DFT results

Ti3Zn2Ga (P4/mmm), +0.75% biaxial strain in the (001) plane; WC+SOC; N(E) within ~0.2 eV of EF 0.974 states/eV per atom
C2Ge6Si7Ta (#44); r²SCAN; N(E) within ~0.4 eV of EF 0.205 states/eV per atom
La6SnSiC2 (Fm-3m); HISS; incompressibility 70 GPa
Bi4Cd2PbSn (#82); WC (remark: doubtful: it includes the strain energy of another functional's geometry); alloy formation enthalpy from the I-42d parent compounds CdSnBi2 and CdPbBi2 -0.113 meV/atom
H6Mg2Sr (#123), at 12 GPa; DD-r²SCANH; computed bandgap 4.9 eV
Na3In2GaO6 (P-31m), +2% uniaxial strain along [0001]; HSE06; computed lowest direct bandgap 3.725 eV
Li3Tl (#225); rVV10; lowest q = 0 optical phonon frequency ν_opt (minus sign if imaginary) 177.3 cm⁻¹
NaBiTi2O6 (P4mm); r²SCAN; lattice parameter a 5.358 Å; ρ_calc 5.567 g/cc; average distance from each atom to its closest neighbor 1.945 Å; vs expt.: Na0.5Bi0.5TiO3 (alloy, rhombohedral perovskite, R3c): density = 6.01 g/cm³ (ceramic, X-ray density, powder XRD Rietveld)
LuNaTe2 (#166); r²SCAN; E_form -1.5 eV/atom
HfMoSe2Te2 (#187); rVV10; incompressibility 35 GPa
NbO-type tungsten mononitride; SCAN; computed bandgap 0.0 eV
aluminum monotelluride (#225); MS-PBEl; N(E) within ~0.2 eV of EF 0.428 states/eV per atom; Fermi-surface average of vF 10.21 10⁵ m/s
ordered In0.75Al0.25P0.75As0.25 (#160); SevenNet-0 (machine-learned potential); mean atomic volume 26 Å3/atom
Ga3O6Sc (#148); evGW0@r²SCAN; computed lowest direct bandgap 4.820 eV
ordered In0.6Ga0.4As (#44); PET-OMAD-S (machine-learned potential); mean atomic volume 26 Å3/atom
MoSe2Te2Ti (#10); r²SCAN+rVV10; mean atomic volume 24 Å3/atom